We ran ωB97X-D3(BJ) on the abstraction InCl3(g) + GeH3(g) → InCl2(g) + GeH3Cl(g) and found that its Hirshfeld stockholder charge on the first product's indium atom is 0.52 e, its r_Ge–Cl (new bond in product 2) is 2.15 Å, its Ge-Cl Mayer BO (bond formed, product 2) is 1.01 and its Hirshfeld charge on Ge in the second product is 0.33 e.